Relaxed structures from a DFT study of these cases:
- an Al dangling bond (backed by three N) with Si in place of the Al near the interface of Si3N4 on the polar faces of Al0.25Ga0.75N
- an Al dangling bond (backed by three N) near the interface of Si3N4 on the polar faces of Al0.25Ga0.75N

They can include metastable forms and reference structures, such as a clean host or a free molecule. Learned potentials proposed many of the starting structures, and made any amorphous part.

A periodic cell (Al19Ga55H20N146Si51, charge -1, net moment 1 μB), relaxed in HSE06:
291
Lattice="11.4786 0 0 -0.4415 11.4701 0 -0.3003 -0.2072 23.7841" pbc="T T T"
H 7.311 10.31 0.012
N 10.201 1.201 0.467
N 0.04 6.632 0.529
N 9.173 4.409 0.671
N 6.995 1.978 0.788
N 3.834 2.715 0.825
N 0.753 3.524 0.831
N 6.093 5.025 0.758
N 2.131 8.898 0.834
N 10.569 9.68 0.817
N 4.308 11.076 0.764
N 1.643 0.414 0.946
N 3.107 5.805 0.947
N 8.31 7.372 0.914
N 5.25 8.04 0.906
N 7.477 10.419 0.999
Ga 8.746 2.497 1.239
Al 0.412 1.677 1.347
Ga 10.145 7.857 1.33
Al 9.258 10.968 1.313
Ga 6.544 0.272 1.415
Ga 3.369 0.893 1.428
Ga 5.692 3.188 1.392
Ga 10.952 4.872 1.387
Ga 7.836 5.572 1.437
Al 4.769 6.267 1.449
Ga 1.794 7.048 1.364
Al 0.847 10.187 1.414
Ga 2.584 4.096 1.452
Ga 6.993 8.63 1.539
Ga 3.908 9.328 1.489
N 8.8 2.512 3.241
N 9.239 10.932 3.225
N 0.368 1.754 3.258
N 5.673 3.317 3.349
N 10.971 4.842 3.296
N 10.112 7.836 3.286
N 0.874 10.07 3.317
N 6.538 0.201 3.361
N 3.508 0.952 3.37
N 2.588 4.052 3.395
N 7.833 5.542 3.357
N 4.837 6.325 3.367
N 1.746 7.108 3.357
N 6.958 8.61 3.443
N 3.911 9.318 3.411
Ga 1.701 0.444 3.903
Ga 10.108 1.238 3.931
Ga 7.009 2.008 3.928
Ga 9.211 4.281 3.946
Al 3.053 5.825 3.919
Ga 10.559 9.644 3.926
Ga 3.915 2.751 3.986
Ga 0.814 3.518 3.955
Al 6.098 5.05 3.974
Ga -0.02 6.601 3.982
Ga 8.338 7.336 3.971
Al 5.227 8.075 4.013
Al 2.153 8.848 3.99
Ga 7.465 10.431 3.968
Ga 4.358 11.14 4.033
N 3.017 5.837 5.842
N 1.717 0.457 5.865
N 10.111 1.221 5.874
N 7.004 1.95 5.895
N 3.913 2.743 5.924
N 0.792 3.54 5.901
N 9.266 4.29 5.89
N 6.121 5.035 5.856
N -0.01 6.544 5.924
N 8.344 7.349 5.899
N 5.21 8.124 5.889
N 2.187 8.842 5.885
N 10.553 9.642 5.871
N 7.44 10.45 5.913
N 4.387 11.124 5.98
Al 6.567 0.205 6.539
Ga 0.402 1.729 6.533
Ga 8.781 2.487 6.517
Ga 5.686 3.249 6.539
Ga 2.585 4.044 6.52
Al 10.997 4.79 6.517
Ga 7.89 5.547 6.501
Ga 4.791 6.315 6.519
Al 1.739 7.087 6.488
Ga 10.127 7.853 6.511
Ga 6.995 8.641 6.51
Al 3.914 9.359 6.527
Ga 0.859 10.144 6.529
Ga 9.229 10.914 6.543
Ga 3.469 0.957 6.566
N 6.562 0.209 8.437
N 11.006 4.768 8.406
N 7.846 5.535 8.432
N 1.744 7.089 8.375
N 10.122 7.867 8.432
N 6.972 8.624 8.448
N 3.948 9.326 8.414
N 3.444 0.995 8.525
N 0.445 1.692 8.476
N 8.784 2.483 8.452
N 5.655 3.273 8.493
N 2.631 3.999 8.474
N 4.846 6.311 8.475
N 0.89 10.195 8.481
N 9.248 10.91 8.483
Ga 9.218 4.288 9.042
Ga -0.021 6.576 9.02
Ga 8.333 7.347 9.012
Al 5.249 8.09 9.036
Ga 10.144 1.231 9.126
Ga 7.013 1.986 9.107
Al 3.918 2.751 9.104
Ga 0.857 3.484 9.122
Al 6.125 5.025 9.055
Ga 3.036 5.806 9.091
Ga 2.173 8.857 9.111
Ga 10.604 9.65 9.124
Ga 7.468 10.412 9.114
Ga 4.337 11.131 9.08
Al 1.72 0.463 9.157
N 6.142 4.997 10.944
N 0.01 6.58 10.941
N 8.357 7.366 10.918
N 5.236 8.088 10.921
N 3.925 2.758 11
N 9.208 4.291 10.968
N 2.976 5.824 11.035
N 4.283 11.056 11.022
N 1.647 0.506 11.09
N 10.209 1.341 11.057
N 7.079 1.973 11.074
N 0.83 3.415 11.106
N 2.204 8.807 11.076
N 10.666 9.629 11.054
N 7.493 10.429 11.064
Ga 10.991 4.815 11.531
Ga 6.516 0.159 11.633
Al 8.839 2.547 11.621
Ga 5.696 3.222 11.629
Ga 7.877 5.611 11.583
Ga 4.797 6.27 11.553
Ga 10.128 7.866 11.573
Ga 7.022 8.619 11.567
Al 3.944 9.267 11.602
Ga 3.472 0.971 11.707
Al 1.681 7.065 11.668
Ga 2.605 4.028 11.777
Ga 9.334 10.96 11.832
Si 0.374 1.703 11.884
Ga 0.92 10.116 11.856
H 3.708 1.149 13.301
N 8.899 2.951 13.431
N 6.061 0.065 13.457
N 10.795 5.19 13.454
N 8.073 5.779 13.499
N 4.992 6.113 13.455
N 1.387 7.16 13.542
N 9.99 7.805 13.475
N 6.968 8.273 13.451
N 4.051 8.698 13.559
N 5.534 3.167 13.71
N 2.927 4.284 13.655
N 1.56 9.839 13.819
H -0.03 4.525 13.89
Si 9.14 4.573 13.937
H 4.258 9.632 13.947
N 8.909 0.113 14.02
H 6.503 3.397 13.953
Si 8.392 7.424 13.996
Si 5.48 7.62 14.038
Si -0.222 6.838 14.102
Si 4.527 4.663 14.204
H 0.424 2.663 14.253
Si 2.37 8.359 14.308
H 9.241 11.04 14.423
Si 5.518 1.386 14.461
Si 6.882 11.274 14.579
Si 8.756 1.768 14.666
N 0.533 3.373 15.001
Si 2.15 3.896 15.112
Si 0.857 10.618 15.097
N 7.133 1.479 15.23
N 1.477 0.818 15.385
N 9.204 4.348 15.608
N 10.644 10.655 15.554
N 3.348 2.734 15.703
N 8.451 7.885 15.707
N 4.591 0.458 15.79
N 10.051 1.871 15.846
N 5.671 7.656 15.756
N 6.511 10.189 15.812
N 4.675 4.832 15.943
N -0.4 6.802 15.862
Si 10.61 3.474 16.031
N 2.789 8.052 16.005
Si -0.144 0.817 16.142
Si 2.974 1.179 16.153
H 9.052 5.142 16.212
N 1.923 5.252 16.243
Si 7.01 8.608 16.282
Si 9.791 7.601 16.74
Si 4.352 7.934 16.746
N 1.27 10.038 16.746
Si 4.504 3.342 16.84
Si 5.209 10.869 16.794
H 6.357 2.043 16.907
Si 3.415 5.397 17.044
Si 0.475 5.762 16.999
Si -0.374 10.21 17.159
Si 2.483 9.163 17.441
N 4.212 9.568 17.406
N 11.061 4.231 17.474
N 5.651 2.356 17.587
H 6.793 6.061 17.696
N 2.543 1.373 17.798
N 10.294 8.921 17.797
N -0.159 0.319 17.877
N 9.385 6.447 17.936
N 4.029 6.703 17.947
N 6.819 0.124 18.04
N 7.07 8.773 18.005
N 3.469 4.014 18.058
H 1.945 0.658 18.183
N 0.591 6.752 18.438
H 8.764 2.15 18.478
Si 7.918 6.004 18.644
Si 7.347 10.367 18.727
Si 2.646 2.744 18.798
Si 10.052 3.9 18.906
Si 5.891 1.288 19.006
N 9.635 2.219 18.997
N 8.342 4.44 19.193
Si 10.553 6.525 19.219
N 2.084 8.851 19.186
Si 10.347 0.691 19.282
N 8.956 10.679 19.361
Si 10.092 9.306 19.49
Si 6.485 8.13 19.562
Si 4.254 6.285 19.663
N 4.961 -0.053 19.811
N 1.274 3.04 19.83
Si 1.586 7.272 19.785
N 10.913 4.993 19.935
N 3.782 2.312 19.991
N 5.407 4.915 20.024
N 2.546 5.868 20.128
N 7.483 6.867 20.099
N 4.878 7.929 20.115
N 6.377 2.494 20.221
N 9.883 7.781 20.17
N 6.62 9.757 20.167
Si 7.091 4.062 20.286
N 2.121 0.324 20.366
Si 1.701 10.068 20.424
Si 1.107 4.669 20.466
N -0.044 9.894 20.45
Si 4.878 3.377 20.607
Si 4.768 9.748 20.645
Si 3.753 0.744 20.651
Si 1.114 1.607 20.907
N 10.976 0.939 21.004
H -0.399 10.708 20.964
Si 8.678 7.379 21.315
N 0.683 7.369 21.402
H 0.137 8.228 21.35
N 3.127 9.891 21.517
Si 7.248 10.095 21.761
N 8.363 0.279 22.024
N 7.34 4.326 22.026
N 0.76 4.834 22.18
N 9.532 6.035 22.214
N 8.185 8.746 22.172
N 5.519 10.152 22.249
N 4.056 0.943 22.329
N 4.502 3.648 22.267
H 7.561 0.824 22.355
Si 9.803 1.256 22.375
N 1.66 2.303 22.393
N 10.101 3.037 22.381
H 5.459 6.14 22.391
Si -0.18 6.243 22.49
Si 8.95 4.408 22.682
Si 5.759 4.75 22.788
Si 4.042 10.831 22.798
Si 3.415 2.416 22.89
Si 0.361 3.353 22.893
H 1.902 8.679 23.598
H 10.221 9.454 23.579
H 7.957 7.326 23.689
H 4.98 7.883 23.672

A periodic cell (Al19Ga55H20N146Si51, charge -2), relaxed in HSE06:
291
Lattice="11.4786 0 0 -0.4415 11.4701 0 -0.3003 -0.2072 23.7841" pbc="T T T"
H 7.319 10.311 0.006
N 10.202 1.199 0.464
N 0.039 6.631 0.526
N 9.172 4.407 0.667
N 6.996 1.977 0.778
N 3.834 2.715 0.822
N 0.752 3.523 0.828
N 6.093 5.023 0.754
N 2.133 8.897 0.825
N 10.571 9.679 0.81
N 4.308 11.075 0.76
N 1.645 0.413 0.936
N 3.11 5.804 0.934
N 8.31 7.37 0.909
N 5.251 8.038 0.898
N 7.48 10.419 0.994
Ga 8.745 2.497 1.24
Al 0.414 1.676 1.343
Ga 10.146 7.857 1.328
Al 9.26 10.966 1.311
Ga 6.545 0.272 1.411
Ga 3.371 0.892 1.426
Ga 5.694 3.186 1.39
Ga 2.587 4.097 1.449
Ga 10.951 4.87 1.384
Ga 7.836 5.571 1.434
Al 4.769 6.266 1.445
Ga 1.797 7.047 1.358
Al 0.849 10.186 1.408
Ga 6.993 8.63 1.533
Ga 3.91 9.327 1.485
N 8.803 2.511 3.235
N 9.243 10.932 3.218
N 0.373 1.753 3.251
N 5.677 3.316 3.344
N 10.974 4.841 3.289
N 1.751 7.106 3.347
N 10.115 7.835 3.279
N 0.88 10.068 3.308
N 6.542 0.201 3.354
N 3.514 0.952 3.363
N 2.593 4.053 3.389
N 7.835 5.539 3.35
N 4.84 6.324 3.361
N 6.96 8.611 3.434
N 3.916 9.317 3.403
Ga 1.707 0.444 3.901
Ga 10.113 1.238 3.929
Ga 7.012 2.006 3.931
Ga 9.214 4.28 3.946
Al 3.058 5.826 3.921
Ga 10.564 9.643 3.923
Ga 3.92 2.75 3.986
Ga 0.819 3.518 3.954
Al 6.102 5.05 3.974
Ga -0.014 6.599 3.977
Ga 8.338 7.335 3.966
Al 5.232 8.075 4.013
Al 2.159 8.846 3.985
Ga 7.469 10.43 3.967
Ga 4.363 11.139 4.034
N 3.024 5.839 5.838
N 1.727 0.459 5.852
N 10.119 1.222 5.864
N 7.011 1.949 5.891
N 3.921 2.743 5.919
N 0.8 3.54 5.894
N 9.271 4.289 5.883
N 6.126 5.033 5.852
N 0.001 6.54 5.91
N 8.343 7.346 5.886
N 5.216 8.125 5.885
N 2.197 8.84 5.874
N 10.56 9.64 5.861
N 7.446 10.449 5.904
N 4.395 11.123 5.976
Al 6.577 0.203 6.548
Ga 0.411 1.728 6.533
Ga 8.789 2.485 6.523
Ga 5.695 3.248 6.545
Ga 2.593 4.045 6.521
Al 11.003 4.788 6.516
Ga 7.896 5.545 6.504
Ga 4.799 6.318 6.524
Al 1.745 7.089 6.49
Ga 10.13 7.845 6.494
Ga 7.002 8.643 6.517
Al 3.921 9.359 6.534
Ga 0.871 10.146 6.52
Ga 9.235 10.916 6.546
Ga 3.477 0.956 6.571
N 6.576 0.208 8.437
N 8.794 2.479 8.449
N 11.01 4.766 8.398
N 7.853 5.529 8.43
N 1.75 7.095 8.373
N 10.12 7.844 8.399
N 6.982 8.625 8.444
N 3.957 9.328 8.416
N 3.459 0.997 8.523
N 0.464 1.694 8.464
N 5.666 3.273 8.493
N 2.645 4.005 8.467
N 4.856 6.315 8.473
N 0.912 10.204 8.455
N 9.261 10.912 8.471
Ga -0.017 6.575 9.021
Ga 8.339 7.346 9.013
Al 5.261 8.096 9.046
Ga 10.164 1.227 9.147
Ga 7.027 1.98 9.119
Al 3.928 2.754 9.106
Ga 0.866 3.488 9.118
Ga 9.226 4.279 9.054
Al 6.133 5.026 9.058
Ga 3.043 5.813 9.094
Ga 2.176 8.867 9.127
Ga 10.619 9.632 9.08
Ga 4.355 11.133 9.092
Al 1.732 0.464 9.159
Ga 7.494 10.415 9.156
N 6.147 5.001 10.943
N 0.022 6.561 10.938
N 8.358 7.362 10.916
N 5.242 8.089 10.926
N 10.738 9.537 10.946
N 10.265 1.422 11.036
N 3.937 2.766 11.001
N 9.209 4.294 10.979
N 2.988 5.835 11.035
N 4.292 11.065 11.031
N 1.67 0.523 11.086
N 7.093 1.974 11.081
N 0.86 3.447 11.085
N 2.217 8.817 11.087
N 7.496 10.422 11.074
Ga 11 4.807 11.529
Ga 6.556 0.143 11.649
Al 8.863 2.533 11.635
Ga 5.711 3.224 11.629
Ga 7.882 5.614 11.585
Ga 4.806 6.279 11.552
Ga 10.138 7.858 11.552
Ga 7.04 8.643 11.571
Al 3.953 9.274 11.606
Ga 3.486 0.977 11.695
Al 1.685 7.077 11.665
Ga 2.613 4.041 11.771
Si 0.391 1.743 11.884
Ga 0.884 10.134 11.871
Ga 9.663 10.945 12.055
H 3.782 1.197 13.32
N 6.034 0.06 13.464
N 8.88 2.949 13.455
N 10.793 5.187 13.455
N 8.069 5.781 13.504
N 4.987 6.117 13.457
N 1.388 7.162 13.544
N 9.99 7.799 13.464
N 6.966 8.27 13.457
N 4.054 8.697 13.569
N 5.518 3.183 13.693
N 2.92 4.287 13.656
N 1.578 9.841 13.845
H -0.033 4.523 13.892
Si 9.134 4.573 13.939
H 6.486 3.392 13.957
Si 8.392 7.428 13.991
Si 5.479 7.621 14.039
H 4.261 9.633 13.952
Si -0.223 6.838 14.095
N 8.85 0.142 14.15
H 0.413 2.674 14.236
Si 4.522 4.665 14.196
Si 2.372 8.361 14.313
Si 5.439 1.386 14.429
H 9.197 11.045 14.462
Si 6.829 11.301 14.617
Si 8.702 1.784 14.713
N 0.522 3.37 15.006
Si 2.14 3.891 15.107
Si 0.83 10.617 15.093
N 7.05 1.511 15.247
N 1.442 0.819 15.394
N 9.202 4.362 15.614
N 10.624 10.646 15.581
N 3.334 2.721 15.7
N 8.448 7.897 15.707
N 4.545 0.434 15.798
N 5.665 7.646 15.764
N 6.461 10.183 15.822
N 10.022 1.885 15.886
N 4.665 4.82 15.941
N -0.403 6.808 15.864
Si 10.603 3.479 16.034
N 2.783 8.044 16.016
Si -0.178 0.814 16.147
Si 2.943 1.167 16.158
N 1.917 5.247 16.245
H 9.058 5.162 16.211
Si 6.998 8.611 16.277
Si 9.787 7.61 16.738
Si 4.491 3.33 16.835
Si 4.345 7.928 16.752
N 1.266 10.046 16.756
Si 5.172 10.861 16.799
H 6.318 2.019 16.885
Si 3.411 5.389 17.041
Si 0.47 5.764 16.996
Si -0.373 10.213 17.175
Si 2.472 9.158 17.442
N 4.2 9.554 17.431
N 11.055 4.236 17.479
N 5.631 2.341 17.587
H 6.785 6.062 17.696
N 2.518 1.373 17.805
N 10.296 8.919 17.811
N -0.168 0.32 17.895
N 9.378 6.453 17.936
N 6.809 0.118 18.043
N 4.025 6.692 17.951
N 7.067 8.769 18.005
N 3.46 4.008 18.058
H 1.893 0.674 18.176
N 0.587 6.748 18.442
H 8.776 2.149 18.454
Si 7.912 6.006 18.64
Si 7.339 10.363 18.725
Si 2.632 2.744 18.798
Si 10.047 3.9 18.906
Si 5.888 1.283 18.999
N 9.624 2.22 19.01
N 8.334 4.441 19.189
Si 10.546 6.526 19.216
N 2.073 8.847 19.194
Si 10.336 0.689 19.289
N 8.944 10.676 19.371
Si 10.085 9.305 19.497
Si 6.478 8.127 19.558
Si 4.246 6.281 19.661
N 4.952 -0.051 19.813
N 1.259 3.04 19.831
Si 1.579 7.269 19.788
N 10.902 4.996 19.939
N 3.761 2.316 20.002
N 5.401 4.913 20.025
N 2.538 5.864 20.133
N 7.476 6.865 20.099
N 4.872 7.925 20.118
N 6.366 2.493 20.217
N 9.878 7.778 20.175
N 6.61 9.754 20.166
Si 7.083 4.06 20.28
N 2.113 0.32 20.372
Si 1.693 10.064 20.429
Si 1.097 4.668 20.465
N -0.053 9.891 20.464
Si 3.744 0.746 20.649
Si 4.869 3.375 20.603
Si 4.761 9.746 20.642
Si 1.107 1.605 20.907
N 10.969 0.936 21.01
H -0.406 10.707 20.975
Si 8.67 7.376 21.314
N 0.677 7.367 21.406
H 0.132 8.227 21.355
N 3.121 9.887 21.52
Si 7.241 10.093 21.757
N 8.357 0.276 22.026
N 7.337 4.321 22.022
N 0.753 4.833 22.18
N 9.525 6.034 22.215
N 8.177 8.744 22.171
N 5.514 10.151 22.247
N 4.052 0.942 22.328
N 4.499 3.647 22.265
H 7.557 0.818 22.367
Si 9.799 1.254 22.377
N 1.656 2.302 22.393
N 10.098 3.036 22.38
H 5.46 6.138 22.388
Si -0.186 6.242 22.489
Si 8.947 4.405 22.679
Si 5.757 4.747 22.784
Si 4.038 10.829 22.796
Si 3.412 2.415 22.887
Si 0.358 3.352 22.892
H 1.905 8.679 23.59
H 10.222 9.454 23.572
H 7.957 7.325 23.684
H 4.98 7.882 23.664
